First-principles data

At the PET-OMAD-S+D3(BJ) (machine-learned potential) level, orthorhombic SiPBr [Ima2, No. 46] (+1% strain applied along the [001] axis) shows a V/N of 24.1 A^3/atom.